Calculated properties

At the PET-MAD-S 1.6 (machine-learned potential) level, orthorhombic BaCa2Au2 [Cmc2_1, #36] shows a volume per atom of 31.3 Å³ per atom.